First-principles data

Compound, Space group, Functional, Mean Bader basin volume (Pd) [Å³], Mean Bader basin volume (Cu) [Å³], Mean Bader basin volume (Au) [Å³]
Pd3CuAu2, Cmmm, r2SCAN, 15.3, 11.3, 17.1